{"compound": "ZnSiAs₂(110) grown on GaP(110)", "method": "r²SCAN+rVV10 with HSE06 band edges", "valence offset (film less substrate) [eV]": 0.38, "conduction offset (film less substrate) [eV]": -0.13}